DFT results

cubic Na$_{2}$WO$_{4}$ by G0W0@r²SCAN -> calculated minimum direct gap minus fundamental gap from G0W0, excluding exciton binding 0.00 eV